According to r2SCAN+rVV10, C20H18N2O8 (space group P-1, no. 2) has an effective mass of holes at 8° to the b-axis of 8.4 m_e and a hole eff. mass (16° from a) of 21 m_e.
At the r2SCAN+U level, V4MgO10 (space group P-1, no. 2) shows a valence-band hole effective mass at an angle of 11° to c of 2.3 m_e and an effective mass of holes at 11° to the ac-plane normal of 3.6 m_e.
According to r2SCAN+U+rVV10, SrMnCl6 (space group C2/c) has a hole effective mass at 22° from the a* axis of 4.2 m_e, a hole effective mass along a direction 20° from [10−1] of 7.8 m_e and a b-axis hole effective mass of 8.7 m_e.
According to DFT-r2SCAN, MgLaPH2 (space group P4mm, no. 99) has an effective hole mass parallel to the ab plane of 0.46 m_e and a hole effective mass along [001] of 23 m_e.
At the DFT-r2SCAN level, RhSi3P3 (space group P21, no. 4) shows a b-axis hole effective mass of 0.37 m_e, a hole eff. mass (12° from a) of 1.3 m_e and a hole effective mass at 12° from the c* axis of 2.4 m_e.
At the DFT-r2SCAN level, Yb2Cu2O5 (space group Pna21) shows a hole effective mass along [001] of 5.1 m_e, an effective hole mass parallel to a of 7.3 m_e and a b-axis hole effective mass of 7.5 m_e.
According to DFT-r2SCAN, InCuSr2O3S (space group P4/nmm, no. 129) has an effective hole mass parallel to the ab plane of 0.91 m_e.
At the r2SCAN+rVV10 level, Ag3Cs3As2 (space group R-3m, no. 166) shows an effective hole mass parallel to the ab plane of 1.4 m_e and a hole effective mass along [001] of 1.1 m_e.
According to r2SCAN+rVV10, Pa2IBr8 (space group C2/m, no. 12) has a valence-band hole effective mass at an angle of 2° to c of 10 m_e.
According to DFT-r2SCAN, Be2MgSrH8 (space group P-3, no. 147) has an effective hole mass parallel to the ab plane of 1.7 m_e and a hole effective mass along [001] of 1.3 m_e.
According to r2SCAN+U+rVV10, Cr2Cs3Cl9 (space group P63/mmc, no. 194) has an effective hole mass parallel to the ab plane of 16 m_e.
According to DFT-r2SCAN, low-temperature rhombohedral Mo4GaS8 has an effective hole mass parallel to the ab plane of 4.9 m_e and a hole effective mass along [001] of 5.3 m_e.
According to DFT-r2SCAN, distrontium silicate (Sr2SiO4) (space group P21/m, no. 11) has a b-axis hole effective mass of 1.9 m_e, a hole eff. mass (2° from a) of 2.8 m_e and a hole effective mass at 2° from the c* axis of 9.9 m_e.
At the DFT-r2SCAN level, NbFeKSe3 (space group P21/m, no. 11) shows a b-axis hole effective mass of 0.46 m_e, a hole effective mass along a direction 2° from [101] of 1.4 m_e and a hole effective mass along a direction 6° from [10−1] of 20 m_e.
According to r2SCAN+U, TiMnCa2O6 (space group I4/m, no. 87) has an effective hole mass parallel to the ab plane of 3.2 m_e and a hole effective mass along [001] of 1.1 m_e.
According to DFT-r2SCAN, CaMgPuO6 (space group P-31c) has an effective hole mass parallel to the ab plane of 6.5 m_e and a hole effective mass along [001] of 2.9 m_e.